DFT results

| compound | space group | case | expt. | functional | calculated band gap [eV] |
|---|---|---|---|---|---|
| Mg2CdZnSe4 | Pmm2 | - | - | GW (G0W0 from HSE06) | 3.22 |
| B6TaW2 | R-3m, rhombohedral | ε_[11-20] = -0.5%, uniaxial | - | r2SCAN | 0.00 |
| S2Se | P1, triclinic | - | - | HSEsol | 2.73 |
| BaGeO3 | R-3 | +1% biaxial strain in the (11-20) plane | - | HSE06 | 5.01 |
| K2LiNaSeTe | I212121, orthorhombic | - | - | DSH | 4.11 |
| MoN2W | P-6m2, hexagonal | - | - | optB88-vdW | 0.00 |
| Cd2MgSSeTe | Cm, monoclinic | - | - | LDA | 0.82 |
| spinel S2Ti | - | [110]–[001] shear strain: +2.25% | unstrained S2Ti (C6 (CdI2 type), P-3m1): optical gap 0.7 eV (298 K, near-stoichiometric, slightly Ti-rich) | PBEsol | 0.00 |